DFT results

Li2Ni12P7 [P-6, hexagonal] was studied in r2SCAN, where its unscreened plasma energy of free electrons equals 2.76 eV, its least unscreened plasma energy over polarisations equals 2.31 eV, its lowest plasmon equals 20.23 eV, its plasmonic quality −ε1/ε2 at 633 nm equals 0.12, its sunlight absorbed by an opaque piece equals 42 % and its daylight through a 10 nm film equals 28 %.

Within r2SCAN, CrMn2Ti [Fm-3m, cubic] is found to have a unscreened plasma energy of free electrons of 5.19 eV, a lowest plasmon of 8.83 eV, a plasmonic quality −ε1/ε2 at 633 nm of 0.34, a sunlight absorbed by an opaque piece of 41 %, a daylight through a 10 nm film of 28 % and a mean interband ε2 from 800 to 2500 nm of 28.